Simulation summary

HSE06 run on zinc-blende GaP (space group F-43m), (100) surface, ending in half a plane of Ga over P, from the bulk band edges finished: IP = 5.3 eV; vs experiment: ionisation energy 5.65 eV ((100) face, cleaned and annealed surface, UV photoemission)
HSE06 run on β-germanium nitride, (112̄0) slab, outermost layer a half-occupied layer of N, subsurface Ge, from the bulk band edges finished: IP = 7.0 eV
HSE06 run on Li₄TaNb₃O₁₂ (space group R3), (101̄0) slab, outermost layer 4 O, subsurface Li₄TaNb₃O₄, from the bulk band edges finished: IP = 9.1 eV
HSE06 run on Ca₃SnS₄ (space group P4/mmm), (0 0 1) slab, outermost layer a half-occupied layer of SnS, subsurface CaS, from the bulk band edges finished: IP = 4.3 eV
r2SCAN+rVV10 run on MgZnTe₂ (space group R3m), (011̄8) slab, outermost layer MgZnTe₂, subsurface MgZnTe₂, from the bulk band edges finished: IP = 5.7 eV
HSE06 run on BaBi₂B₄O₁₀ (space group P2₁/c), (0 1 0) slab, outermost layer O (out of BaBO₂), subsurface a half-occupied layer of O, O, BaBO (out of BaBO₂) and B, from the bulk band edges finished: IP = 7.5 eV
r2SCAN+rVV10 run on manganese bismuth selenide (space group C2/m), (3 1 2̄) slab, outermost layer Se, subsurface Bi, from the bulk band edges finished: IP = 4.8 eV
HSE06 run on copper cobalt tin selenide (space group I4̄2m), (1 1 2) slab, outermost layer 2.5 Se (out of 3 Se), subsurface Se, from the bulk band edges finished: IP = 6.3 eV
HSE06 run on CuInGeSe4 (space group I-4), (001) surface, ending in half a plane of Ge over 2 Se, from the bulk band edges finished: IP = 5.8 eV
r2SCAN run on GaAl₃N₄ (space group Pm), (0 0 1) slab, outermost layer GaN, subsurface AlN, from the bulk band edges finished: IP = 6.3 eV
r2SCAN+rVV10 run on CH₃NH₃AsO₂·H₂O (space group P2₁), (0 0 1) slab, outermost layer H, subsurface O, from the bulk band edges finished: IP = 5.6 eV
HSE06 run on Nd₃Au₃Bi₄ (space group I4̄3d), (1 1 0) slab, outermost layer 2 Bi, subsurface NdAu, from the bulk band edges (remark: 4f levels left out) finished: IP = 4.9 eV